| Compound | Symmetry | Method | Remark | Formation energy [eV/atom] |
|---|---|---|---|---|
| ZrTi4MoN6 | P3m1 | GGA-PBEsol | - | -1.63 |
| Ca2IrB | R3m | rev-vdW-DF2 | doubtful: it includes the strain energy of another functional's geometry | -0.40 |
| Al7P2As2Sb3 | I-4m2 | SCAN+rVV10 | - | -0.40 |
| MoCu3 | Fm-3m | r²SCAN | - | 0.36 |
| SrSnC | P4/nmm | r²SCAN | - | 0.25 |
| CsScSeTe | R3m | r²SCAN | - | -1.65 |
| CdPbSe2 | P4/mmm | SCAN+rVV10 | - | -0.52 |
| Ga4AlPN3Sb | Cm | HSE06 | - | -0.23 |
| MgCuP | P63mc | PET-OMAD-S (machine-learned potential) | doubtful: it relaxed to a cell whose proportions differ from the given one's by over 8% | -0.43 |
| Al5As3O3 | Pmm2 | HSE06 | - | -1.47 |
| Ga2GeO5 | Cmcm | HSE06 | - | -1.81 |
| ScPdGa5 | P4/mmm | MS1 | - | -0.55 |
| GaAl4P5 | I-4m2 | LDA | - | -0.56 |
| Al3BN2P2 | Cm | PET-OMat-S (machine-learned potential) | - | -0.71 |
| HfZrNi2 | Amm2 | revTPSS | doubtful: it includes the strain energy of another functional's geometry | -0.47 |
| Ta3MoSiP3 | Amm2 | r²SCAN | - | -0.75 |
| Sc2Cu2GeSn | P3m1 | r²SCAN | - | -0.64 |
| YWB4 | P6/mmm | r²SCAN | - | -0.49 |
| SbGaS3 | R3c | GGA-PBEsol | - | -0.38 |
| YZrPb | P4/nmm | r2SCAN+rVV10 | doubtful: it includes the strain energy of another functional's geometry | -0.56 |
| Zr3Ru3Ir3Al2In | Imm2 | r²SCAN | - | -0.87 |
| Ca2SbPtN2 | Pmmm | r²SCAN | - | -0.55 |
| YNiCdSi2 | I-4m2 | optB86b-vdW | - | -0.47 |
| zinc germanate (Zn2GeO4) | Pbam | GGA-PBEsol | - | -1.55 |